Crystal	Symmetry	Method	Result
orthorhombic Zr₂Fe₅B₄	Fmmm	r2SCAN	zirconium electric field gradient (V_zz) 4.80 ×10²¹ V/m²; quadrupole asymmetry parameter for zirconium 0.29; Zr quadrupolar coupling magnitude 20.4 MHz; highest Zr NQR frequency 6.03 MHz; boron electric field gradient (V_zz) 1.04 ×10²¹ V/m²; quadrupole asymmetry parameter for boron 0.61
Y3PdPt2In3	P-62m	r2SCAN	C_abs/V of a small sphere in water (400–700 nm) 16 μm²/μm³; C_abs/V of a small sphere in water (700–1350 nm) 6.7 μm²/μm³
orthorhombic Ca₂ZnSi₃	Fmmm	r2SCAN	average interband ε₂ between 800 and 2500 nm 15
orthorhombic Nd₃InS₆	Pnnm	r2SCAN	E(VB) − E(VB−1) 0.00 eV